First-principles data

ωB97M-V//r2SCAN+rVV10 predicts that Hf(NMe2)4 adsorbed on hydroxylated monoclinic HfO2(-111), with 2.3 terminal OH, 2.3 bridging OH and 2.3 H2O per nm² (coverage 0.76 per nm², intact) (remark: not checked against measurements; at best metastable, as a reacted form is lower in r2SCAN+rVV10; a bond of the surface opens) has an adsorption energy E_ads (negative = exothermic) of -1.85 eV. HSE06-D3//r2SCAN+rVV10 gives phenol adsorbed on hydroxylated α-Al2O3(0001), with 15.3 bridging OH per nm² (coverage 0.73 per nm², intact) (remark: not checked against measurements) an adsorption energy E_ads (negative = exothermic) of -0.99 eV. RPBE-D3//r2SCAN+rVV10 predicts that Al2Me6 adsorbed on α-cristobalite SiO2(101) with 4.9 single silanols per nm² (coverage 0.61 per nm², intact) (remark: the same calculation in r2SCAN+rVV10 missed its lab check; partly dissociated, with a bond stretched by over 18%) has an adsorption energy E_ads (negative = exothermic) of -0.54 eV. HSE06-D3//r2SCAN+rVV10 gives HfF4 on Si(100)(2×1) with a single OH and a single H on each dimer, the OH groups aligned on one side of the row (coverage 0.85 per nm², intact) (remark: not checked against measurements) an adsorption energy E_ads (negative = exothermic) of -1.50 eV. rev-vdW-DF2 gives HN(CH3)2 adsorbed on the Ru(0001) surface (remark: this method missed its lab check) an E_ads (negative if bound) of -1.41 eV and a formation energy relative to CH4(g), NH3(g) and H2(g) of 0.48 eV. HSE06-D3//r2SCAN+rVV10 predicts that tricarbonyl(1,3-cyclohexadiene)ruthenium adsorbed on bare α-MoO3(010) (coverage 0.77 per nm², intact) (remark: not checked against measurements; the gap nearly closes, so it's sensitive to the cell and method) has an adsorption energy E_ads (negative = exothermic) of -0.48 eV. RPBE//rev-vdW-DF2 gives Si-terminated hexagonal MoSi2(10-11) with adsorbed PF3 (remark: the same calculation in rev-vdW-DF2 missed its lab check) an E_ads (negative if bound) of -0.39 eV and a formation energy relative to HF(g), PH3(g) and H2(g) of -1.41 eV. r2SCAN+rVV10 in VASP gives AsH3 adsorption on AlN(0001) covered by NH2 on 0.75 and NH3 on 0.25 of the top Al atoms (coverage 1.00 per nm², intact) (remark: not checked against measurements; the slab has an unscreened polarization field) an adsorption energy E_ads (negative = exothermic) of -0.24 eV. r2SCAN+rVV10 gives H2O adsorbed on the clean anatase TiO2(101) surface (coverage 0.86 per nm², intact) an adsorption energy E_ads (negative = exothermic) of -1.04 eV. r2SCAN+rVV10//rev-vdW-DF2 predicts that MoCl4 adsorbed on the Mo(110) surface (remark: the same calculation in rev-vdW-DF2 missed its lab check; some starts fell apart, so it may be short-lived) has an E_ads (negative if bound) of -5.91 eV and a formation energy referenced to solid Mo and gas-phase HCl and H2 of -6.74 eV. r2SCAN+rVV10 gives SiH3(NMe2) adsorbed on β-Si3N4(0001) with 6.0 F and 6.0 NH per nm² (coverage 0.67 per nm², intact) (remark: not checked against measurements) an adsorption energy E_ads (negative = exothermic) of -0.51 eV. optB88-vdW//rev-vdW-DF2 predicts that WI4 adsorbed on the W(110) surface (remark: the same calculation in rev-vdW-DF2 missed its lab check; some starts fell apart, so it may be short-lived) has an E_ads (negative if bound) of -6.91 eV and a formation energy referenced to solid W and gas-phase HI and H2 of -7.41 eV. rev-vdW-DF2 predicts that NH3 adsorbed on bare β-Mo2N(001) (coverage 0.69 per nm², intact) (remark: the same calculation in r2SCAN+rVV10 missed its lab check; the surface is metastable, as it has a lower form) has an adsorption energy E_ads (negative = exothermic) of -1.24 eV. RPBE-D3//r2SCAN+rVV10 predicts that InMe3 adsorbed on 4H-SiC(0001), with one H on each top Si atom (coverage 1.02 per nm², intact) (remark: not checked against measurements) has an adsorption energy E_ads (negative = exothermic) of -0.42 eV. RPBE-D3//r2SCAN+rVV10 predicts that XeF2 adsorbed on fluorinated β-Ga2O3(010), with 2.9 terminal F and 8.7 bridging F per nm² (coverage 0.73 per nm², intact) (remark: not checked against measurements; the surface is metastable, as it has a lower form) has an adsorption energy E_ads (negative = exothermic) of -0.76 eV. RPBE//rev-vdW-DF2 gives CH3Cl adsorbed on Si-terminated C49-TiSi2(021) (axes a < c < b) (remark: the same calculation in rev-vdW-DF2 missed its lab check) an E_ads (negative if bound) of 0.07 eV and a formation energy relative to CH4(g), HCl(g) and H2(g) of 1.01 eV. optB88-vdW//rev-vdW-DF2 gives Hacac adsorbed on Ni/Si-terminated NiSi(111) (Hacac: acetylacetone (enol)) (remark: the same calculation in rev-vdW-DF2 missed its lab check) an E_ads (negative if bound) of -1.74 eV and a formation energy relative to CH4(g), H2O(g) and H2(g) of 3.49 eV. RPA@PBEsol//r2SCAN+rVV10 predicts that HCl on the bare Y2O3(111) surface, bixbyite structure (coverage 0.52 per nm², intact) (remark: not checked against measurements; at best metastable, as a reacted form is lower in r2SCAN+rVV10) has an adsorption energy E_ads (negative = exothermic) of -0.32 eV. vdW-DF2 gives WF6 on Ir(111) precovered with 0.25 ML O in fcc sites, (2×2) cell (coverage 0.98 per nm², intact) (remark: not checked against measurements; partly dissociated, with a bond stretched by over 18%; a bond of the surface opens) an adsorption energy E_ads (negative = exothermic) of -0.35 eV. r2SCAN+rVV10 gives AlMe3 adsorbed on Ge(100)-(2×1), with one SH and one H on each dimer, and every SH on the same side of the row (coverage 0.78 per nm², intact) (remark: not checked against measurements; counts from the monomer, though the vapour can be largely dimers; at best metastable, as a reacted form is lower in r2SCAN+rVV10) an adsorption energy E_ads (negative = exothermic) of -0.79 eV.